hydroxylated (010) surface of β-Ga₂O₃ with terminal and bridging OH densities of 5.8 and 5.8 nm⁻², respectively, reaction O-H* + Ga(NEt2)3 → O-Ga(NEt2)2* + HNEt2 (first ligand exchange), 1.37 nm² surface cell by r2SCAN+rVV10 (remark: this method missed its lab check on barriers; other bonds change too; the path ends above the lowest product, and the step's own rise may be far lower) -> overall reaction barrier, maximum energy rise from any state to a subsequent state, including product desorption 1.82 eV
S diffusion along the (101̄3)[12̄10] symmetric tilt grain boundary in hcp Ru by DFT (r2SCAN) (remark: this method missed its lab check) -> energy penalty for substitutional occupancy by S relative to its most stable state there 0.00 eV, energy of the S–vacancy pair on the Ru lattice sites above the S ground-state configuration there 0.86 eV, energy difference between the S interstitial or interstitialcy and the most stable state of S there 0.11 eV
splitting of surface-bound SiHCl₃ into adsorbed SiHCl₂ and one chlorine adatom on the silicon-terminated (101̄2) face of TaSi₂ precovered with 6.5 iodine atoms per square nanometer, surface cell area 1.53 nm² by rev-vdW-DF2 (remark: this method missed its lab check on clean surfaces' barriers; the surface itself rearranges; the layer rearranges into a higher form than its reference, and a lower one may exist; an adsorbed state may be short-lived; the search may have missed a lower arrangement of the layer) -> reverse reaction barrier with respect to separately adsorbed products 1.65 eV
diffusion of N along the Cu(111)–β-Si₃N₄(0001) coincidence boundary, 9:1 coincidence cell, rotation angle 0°, Si₃N₄ strained by -0.3% and -0.3% by DFT-PBEsol (remark: the same calculation in r2SCAN missed its lab check; an idealized interface) -> energy penalty for substitutional occupancy by N relative to its most stable state there 0.58 eV, energy difference between interstitial N and the most stable state of N there 0.00 eV
amorphous In-Zn oxide (In:Zn = 5:1), O atom (bonded to 3 In; 3.91 Å from the defect) at an O vacancy holding one H (charge +1; as H on metal; the missing O was bonded to 3 In; nearest metals In at 2.1 Å, In at 2.3 Å, In at 2.4 Å, Zn at 3.1 Å and In at 3.8 Å) by DFT (r2SCAN) (remark: such values missed their lab check; a learned potential made the glass) -> oxygen-17 quadrupolar coupling C_Q 3.46 MHz, EFG asymmetry parameter η 0.56
reaction Ni(iPr-amd)2* → Ni(CH3CH(CH2)NC(CH3)NCH(CH3)CH3)(iPr-amd)* + H* on Al/Ni-terminated NiAl(110) precovered with 0.6 iPr-amd per nm², 1.64 nm² cell, iPr-amd: N,N'-diisopropylacetamidinate by harmonic transition-state theory on RPBE//rev-vdW-DF2 (remark: the layer rearranges into a higher form than its reference, and a lower one may exist; may be too fast, as any rise to the separated fragments isn't counted; the reactant is unbound in this method, so this means little) -> log₁₀ of the forward rate constant kf (s⁻¹) at 200 °C 2.7, log₁₀ of the forward rate constant kf (s⁻¹) at 300 °C 4.6, log₁₀ of the forward rate constant kf (s⁻¹) at 400 °C 5.9
antipolar orthorhombic (Pbca) Hf0.25Zr0.75O2 with Si on 6.25% of the cation sites, stress-free, one quasi-random Zr23Hf7Si2O64 cell by HSE06 on r2SCAN+rVV10 geometries (remark: not checked against measurements; a more distorted form of the stress-free polar phase is lower) -> highest occupied electronic level measured from that of the polar Pca2_1 structure, with energies lined up at the anions 0.12 eV, conduction-band-minimum shift from the polar Pca21 phase's value, anion-aligned -0.26 eV
the reaction (CH3)3CNH2* + O* → CH3C(CH2)(CH3)NH2* + OH* on Mo(110) precovered with 10.7 O per nm², 1.12 nm² cell by harmonic transition-state theory on r2SCAN+rVV10//rev-vdW-DF2 (remark: the same calculation in rev-vdW-DF2 missed its lab check on clean surfaces' barriers; the layer has a lower arrangement that the search missed; the layer rearranges into a higher form than its reference, and a lower one may exist; may be too fast, as any rise to the separated fragments isn't counted) -> log10 of the forward rate constant in s⁻¹ at 200 °C, per site at unit coverages -2.5, log10 of the forward rate constant in s⁻¹ at 300 °C, per site at unit coverages 0.1, log10 of the forward rate constant in s⁻¹ at 400 °C, per site at unit coverages 1.9
CO adsorbed on OH-terminated amorphous Ta₂O₅ (4.7 OH nm⁻²), 0.79 intact molecules per nm² by r2SCAN+rVV10 (remark: one small patch, and a learned potential made the glass; the surface is metastable, as it has a lower form) -> closest bonding distance of adsorbate C to surface Ta 2.56 Å, largest change in C-O bond length on adsorption -0.003 Å
Ti on the Ni sublattice at the Σ5 (310)[001] symmetric tilt GB of NiSi₂ with the fluorite structure, areal solute density 1/0.92 nm⁻² by DFT (r2SCAN) (remark: not checked against measurements; may depend strongly on the coverage; the fracture surfaces are metastable; the cut leaves faces that lie above the crystal's plain ones) -> change in ideal work of separation per segregant atom, Rice-Wang thermodynamic model, segregant at its most favourable site on either fracture surface (negative if embrittling) -0.06 eV, work of separation with solute minus that without, per area (solute at the most stable site of either fracture surface) -0.01 J/m^2, free-surface segregation energy from its most stable form, off the lattice sites beside an empty Ni site, in bulk NiSi2 (negative if bound) (solute at its most stable site on either fracture surface) -2.16 eV
gaseous BMe2(NEtMe), name: (ethylmethylamino)dimethylborane by binary-encounter-Bethe (BEB) theory on Hartree-Fock orbitals with an ωB97M-V threshold (remark: this method missed its lab check) -> σ_max (total electron-impact ionization) 17.9 Å²
Nb₃Al [Pm3̄n], O at a vacancy of Nb near Nb on Al's site by LAK + defect scattering theory (remark: not checked against measurements; the lattice has imaginary phonons in one or more functionals; may not be converged with the cell's size; may depend on the cell's size) -> Δρ0/c in the dilute limit 59.5 μΩ cm per at.%
a-InGaZnO (In:Ga:Zn = 1:3:6), In atom (bonded to 5 O; 2.68 Å from the defect) at two interstitial H from a split H2 (charge 0; as one H on metal and a hydroxyl; the metals nearest to either H are Zn at 1.7 Å, Zn at 1.8 Å, Ga at 2.3 Å, Zn at 2.5 Å and In at 2.7 Å) by LAK on r2SCAN geometries (remark: such values missed their lab check, which had only other elements; a learned potential made the glass) -> ¹¹⁵In quadrupolar coupling constant C_Q -195 MHz
HF-induced splitting of Si(OH)₃-OSi(OSiH₃)₃ (SiO₂ model cluster) at its Si–O bond with H₃O⁺ as co-reactant under aqueous conditions, 3 more waters included explicitly, 1 mol dm⁻³ etchant with its components already associated, proceeds associatively by LC-ωPBE-D3(BJ)/SMD//B3LYP-D4 (remark: this method missed its lab check; the change with temperature is unreliable) -> log10(k_Eyring/s⁻¹) per bond at 80 °C with 1 mol/L pre-associated etchant 1.3
reaction Ir(cod)(Cp)* → Ir(cyclo[CCHCHCHCH])(cod)* + H* on Ir(111) precovered with 5.6 CO per nm², 1.61 nm² cell, cod: 1,5-cyclooctadiene by harmonic transition-state theory on optB88-vdW//rev-vdW-DF2 (remark: the same calculation in rev-vdW-DF2 missed its lab check on clean surfaces' barriers; the barrier may be too low, as DFT didn't follow the whole path; any barrier to entering the layer is left out; may be too fast, as any rise to the separated fragments isn't counted) -> log10 of the reactive sticking coefficient at 300 °C, neglecting site blocking by the layer 0.0
an O vacancy in a stack of monoclinic HfO2(010) between TiN(001) electrodes with 7.5 more O per nm², 9.6 Å from the electrode's outer plane at interface 1, in the monoclinic HfO2, at a site bonded to 4 Hf, 9.4×10¹³ per cm² by DFT (r2SCAN) (remark: one site in one model; not checked against measurements) -> defect formation energy, EF set by the metal electrode, μ from the total energy of the O₂ molecule 6.53 eV, scavenging energy of this site's O into the electrode onto an inner N site, the displaced N moving towards or into the interface (negative if favorable) 5.83 eV, gettering energy of this site's O at pre-existing N vacancies in the electrode (negative = favorable) 1.34 eV, E(O moved to nearer interface) − E(O at this site) 4.22 eV
amorphous GeS2, reaction S-S + HBr → S-Br + H-S of one molecule with one S-S bond, at one 2.06 Å bond picked for a low transition state, with the attacked S bonded to 1 S and 1 Ge, and the leaving S to 2 S at an angle of 107° to the bond by r2SCAN on r2SCAN+rVV10 geometries (remark: the same calculation in r2SCAN+rVV10 missed its lab check on reaction energies; a learned potential made the glass) -> ΔEr with respect to the isolated gas molecule and the empty glass host (exothermic if < 0) 1.03 eV
low-k OSG Si-C hydrolysis (aqueous, ethylenediamine-assisted, cluster model Si(OH)F₂-CH₃), explicit solvation by 3 further H2O, 1 mol dm⁻³ etchant, by an associative mechanism by LC-ωPBE-D3(BJ)/SMD//B3LYP-D4 (remark: this method missed its lab check; the change with temperature is unreliable) -> log10 of the reaction rate per bond in 1/s from the Eyring equation at 80 °C with 1 M etchant -9.4
Mo₅Si₃-on-Mo₅Si₃(110) thermal ALD (Si-terminated starting surface, MoCl₄ pulse, then SiCl₄ pulse, then H₂ pulse), doses: 10 Pa for 2 s then 100 Pa for 10 s then 100 Pa for 10 s, with 5 s purges by a mean-field microkinetic model on r2SCAN+rVV10//rev-vdW-DF2 (worse than guessing on published processes) (remark: this model missed its lab check; some by-products' volatility is assumed; no growth of Mo5Si3; that may be false, as this functional puts deposition too far uphill) -> net growth per cycle (GPC) of Mo at 200 °C 0.00 atoms/nm², net growth per cycle (GPC) of Si at 200 °C 0.00 atoms/nm², net growth per cycle (GPC) of Mo at 300 °C 0.00 atoms/nm², net growth per cycle (GPC) of Si at 300 °C 0.00 atoms/nm²
wurtzite GaN, complex of a boron substitutional on gallium and an iron substitutional on gallium, spin magnetic moments of 4 and 5 μB in charge states +1 and 0, respectively by DFT (r2SCAN) (remark: may be a broken-symmetry spin state; such barriers missed their lab check, and real ones can be far lower) -> classical electron-capture energy barrier from the crossing of the configuration-coordinate curves, initial charge +1 1.34 eV
alpha-quartz GeO₂ [P3₁21], complex of a hydrogen interstitial defect and a hydrogen interstitial defect, charge 0, atom: O with 2 Ge at 1.74 to 1.75 Å, 2.2 Å from the defect by r2SCAN ΔSCF (remark: such values missed their lab check) -> O 1s XPS chemical shift relative to the defect-free host -0.13 eV, O 1s initial-state CLS vs. defect-free bulk -0.16 eV, final-state relaxation contribution to the O 1s BE shift from the perfect-lattice value 0.03 eV
regular-density glassy SiO₂ (structure created by bond switching), reaction Si-O + H2 → Si-H + H-O of one molecule with one Si-O bond, in the product state after cleavage of one typical Si–O bond (length 1.6 Å, Si–O–Si angle 147°, Si center bound to 4 O, departing O to 2 Si) by r2SCAN+rVV10 (remark: the glass is a bond-switching model) -> net Bader charge of the silicon atom under attack 3.12 e, QTAIM charge of the leaving O atom -1.49 e, q_Bader(attacking H of the molecule) -0.65 e, Bader effective charge of the H atom that undergoes transfer 0.67 e
amorphous In-Ga oxide (In:Ga = 2:1), Ga atom (bonded to 6 O; 3.56 Å from the defect) at an O vacancy holding one H (charge -1; as H on metal; the missing O was bonded to 2 In and 2 Ga; nearest metals In at 1.6 Å, In at 2.0 Å, Ga at 2.2 Å, Ga at 3.0 Å and Ga at 3.3 Å) by DFT (r2SCAN) (remark: such values missed their lab check; a learned potential made the glass; it may ionize in a larger cell; metals trap two of the electrons, and in HSE06 such forms are almost never as stable as charge +1; includes a lasting rearrangement of the glass) -> nuclear quadrupole coupling constant C_Q of ⁷¹Ga 23.7 MHz, EFG asymmetry parameter η 0.53
the aqueous cleavage of the Ti-N bond of Ti(OH)3-NHTi(OH)3 (a cluster model of the oxidised surface of a nitride of Ti) by F⁻, 3 further explicit waters, etchant at 1 mol/L, a path on which the metal first binds the new group by PBE0-D3(BJ)/SMD//B3LYP-D4 (remark: this method missed its lab check; includes the metal's uptake of water; the metal may hold too few waters; forms with a further bridge, which can be much lower, were left out) -> Gibbs free energy of association of the separated reactants into the reactant complex at 25 °C -9.0 kJ/mol